formula & symmetry & case & measured & functional & remark & magnetic moment [μB/atom] \\
\hline
V₃Ag & Pm3̄n, No. 223 & - & - & AM05 & - & 0.18 \\
BaIrPdO₆ & P312, No. 149 & biaxially strained by -1.6% in the (0001) plane & - & LDA & - & 0.29 \\
VRuF₆ & R3̄, No. 148 & - & - & HSE06 & - & 0.12 \\
Fe₇Ga & Fm3̄m, No. 225 & - & - & MS-B86bl & - & 2.32 \\
EuAgSF & P4/nmm, No. 129 & - & - & r2SCAN & - & 1.74 \\
cubic calcium ferrate(IV) & - & - & - & rSCAN & - & 0.73 \\
Mn2GaC & C2/m & - & - & PBEsol & doubtful: it relaxed to a cell whose proportions differ from the given one's by over 8% & 0.85 \\
MgNiO2 & I41/amd & - & - & HSE06 & not the ground state & 0.50 \\
BaMnNiSbAs & C2221 & - & - & LDA & - & 0.61 \\
TiCrNiAl & F-43m & +2.4% uniaxial strain along [001], other dimensions held & - & AM05+SOC & - & 0.60 \\
B20 manganese monosilicide & - & - & saturation moment per atom = 0.2 μB (magnetization measurement) & LDA & - & 0.55 \\
MnIn₂ & P4/mmm, No. 123 & - & - & r2SCAN & - & 1.14 \\